Q: What does PBEsol+DMFT give for Fe3Sn2 in R-3m?
A: The maximum long-time d-shell magnetic moment in the paramagnetic phase is 1.477 μB, the maximum short-time (τ = 0) d-shell moment is 2.164 μB and the mass enhancement m*/m is 3.592.

Task: estimate the HISS result for MnCsBr3 in P6_3/mmc (remark: not the ground state).
Answer: calculated energy gap 4.41 eV

Task: estimate the DFT-r2SCAN result for AlRu4Nb2Ti in R-3m (R-3m-type order, 50% pairs of dissimilar atoms).
Answer: V/N 14.8 Å^3/atom

Task: estimate the WC result for In2ScBaO6 in R-3 (remark: doubtful: it includes the strain energy of another functional's geometry).
Answer: ΔH_f -2.06 eV per atom